{"compound": "monoclinic Ti5VC6", "space_group": "C2/m", "system": "compare: elements", "method": "PBEsol", "volume in PBEsol [Å³ per atom]": 9.67, "formation energy in PBEsol [eV per atom]": -0.851}